Computed values

1. Mg2CdZnTe4 (Cm): r²SCAN+rVV10 magnetic moment 0.0 μB/atom